With hybrid DFT (HSE06), we obtain for F₂LaO₂Y [#99] (remark: doubtful: it includes the strain energy of another functional's geometry) a mixing energy relative to YOF and LaOF in the P4/nmm structure of 27.55 meV per atom.